{"formula": "MgZnO2, Pmc2₁ phase, with 6.25% of Zn replaced by Mo (1.3 × 10^21 cm^-3)", "case": "ordered alloy, periodic array of neutral dopants, at the undoped r2SCAN lattice, site symmetry 1, no spin-orbit coupling", "xc": "r2SCAN meta-GGA", "remark": "not checked against measurements; another form is close in energy, and other methods may prefer it; dopant states pin the Fermi level, so the carrier count is an estimate", "calculated average majority-spin Mo d-level energy in the gap above the valence-band edge [eV]": 1.96, "calculated bottom of the majority-spin Mo d level in the gap, above the valence band edge [eV]": 1.87, "calculated maximum energy of the majority-spin Mo d-derived gap states above the VBM [eV]": 2.05, "occupation of the in-gap Mo d level in the majority-spin channel [%]": 100, "localization on Mo of the majority-spin Mo d level in the gap [%]": 79}